N vacancy near the interface of Si3N4 on polar GaN surfaces, in GaN, 1.4 Å from interface 1 (GaN (0001), Ga face, against Si3N4), 4 Ga neighbours by HSE06 (remark: one site in one model; a metastable level; this method missed its lab check) => defect transition level above the valence band of GaN for charge +3 → +2, without lattice relaxation after the transition 1.60 eV, E_rel (q: +3 → +2, after the vertical transition) 1.07 eV, configuration coordinate displacement ΔQ for the +3/+2 transition 4.3 amu^½ Å
O vacancy near the interface of SiO2 on polar GaN surfaces, interface 1 between GaN (Ga face, (0001)) and amorphous SiO2, 5.8 Å into the SiO2, 2 Si nearest neighbours by HSE06 (remark: one site in one model; a metastable level; includes a wider rearrangement of the stack; not converged with the cell's size; this method missed its lab check; includes rebonding) => defect transition level above the valence band of GaN for charge +1 → +2, without lattice relaxation after the transition 0.31 eV, E_rel (q: +1 → +2, after the vertical transition) 2.83 eV, configuration coordinate displacement ΔQ for the +2/+1 transition 31.2 amu^½ Å
interstitial H near the interface of pseudomorphic Al0.25Ga0.75N on GaN(0001), 0.1 Å into the Al0.25Ga0.75N from interface 2, the N face, (000-1), of GaN against Al0.25Ga0.75N, bonded to 1 Ga + 1 N at charge +1, bonded to 1 Al + 2 Ga at charge -1 by HSE06 (remark: one site in one model; one charge is only metastable; its depth differs with its charge; this method missed its lab check; includes rebonding) => defect transition level above the valence band of GaN for charge 0 → +1, without lattice relaxation after the transition -0.01 eV, E_rel (q: 0 → +1, after the vertical transition) 3.62 eV, configuration coordinate displacement ΔQ for the +1/0 transition 7.3 amu^½ Å
a Ga vacancy near the interface of Al2O3 on GaN(0001), 6.1 Å into the GaN from interface 1, the Ga face, (0001), of GaN against Al2O3, at a site bonded to 4 N by HSE06 (remark: one site in one model; a metastable level; the defect moves or rebonds away from this site; a broken-symmetry spin state; this method missed its lab check; includes rebonding) => defect transition level above the valence band of GaN for charge +2 → +1, without lattice relaxation after the transition 1.98 eV, E_rel (q: +2 → +1, after the vertical transition) 1.02 eV, configuration coordinate displacement ΔQ for the +2/+1 transition 12.3 amu^½ Å